Crystal; Space group; Case; Method; Remark; Result
BaAlSi; P-6m2; -; r2SCAN; -; "density of states N(E) averaged over approximately E_F ± 0.2 eV 0.466 states/eV per atom; ⟨v_F⟩ 4.892 10⁵ m/s"
TaW(100) surface; Cmmm; 6.4 Å thin film; PBE; -; density of states N(E) averaged over approximately E_F ± 0.2 eV 1.532 states/eV per atom
NbN; -; (10-10)-oriented slab, around 10 angstroms thick, outermost niobium swapped out for tantalum; RPBE; -; density of states N(E) averaged over approximately E_F ± 0.2 eV 0.451 states/eV per atom
CuCrSe2; R3m; (11-20) surface, 5.5 Å film; vdW-DF2; -; "density of states N(E) averaged over approximately E_F ± 0.2 eV 0.413 states/eV per atom; DOS spin polarization near E_F 99.99 %; maximum spin magnetic moment on a single atom 3.234 Bohr magnetons"
Ni2InSb(100) surface; Pmn2_1; 3.8 Å thin film; LDA; -; density of states N(E) averaged over approximately E_F ± 0.2 eV 1.017 states/eV per atom
AuCu3-type NdPt3; -; -; LDA; -; "density of states N(E) averaged over approximately E_F ± 0.2 eV 4.078 states/eV per atom; ⟨v_F⟩ 0.675 10⁵ m/s; DOS spin polarization near E_F 90.33 %; maximum spin magnetic moment on a single atom 2.838 Bohr magnetons"
CoNiSi2; -; (010)-oriented slab, approximately 12 Å thick, indexed in the ordered unit cell, with Pt on the outermost Co sites; PBE; -; density of states N(E) averaged over approximately E_F ± 0.2 eV 0.408 states/eV per atom
CoFe; Pm-3m; -; AM05; doubtful; "density of states N(E) averaged over approximately E_F ± 0.2 eV 3.336 states/eV per atom; ⟨v_F⟩ 1.635 10⁵ m/s"
R8 Ge(11-20) surface; -; 17.5 Å slab, dangling bonds saturated with H; LDA; doubtful; density of states N(E) averaged over approximately E_F ± 0.2 eV 0.044 states/eV per atom
FeB-type YNi(001) surface; -; 8.1 Å thin film; PBE; -; density of states N(E) averaged over approximately E_F ± 0.2 eV 0.727 states/eV per atom
W2Mo; -; (001)-oriented slab, around 14 angstroms thick, outermost tungsten swapped out for ruthenium; r2SCAN; -; density of states N(E) averaged over approximately E_F ± 0.2 eV 0.671 states/eV per atom
Ru(001) surface; Fm-3m; 9.4 Å thin film; PBEsol; -; density of states N(E) averaged over approximately E_F ± 0.2 eV 1.498 states/eV per atom